Computed values

| compound | case | functional | remark | segregation energy from a substitutional site in bulk Au (negative if bound) [eV] |
|---|---|---|---|---|
| Cl impurity at the Σ5 (210)[001] symmetric tilt grain boundary in face-centered cubic Au | segregation site: most open Au, boundary area per solute atom = 0.76 nm² | DFT-r2SCAN | this method missed its lab check | -0.80 |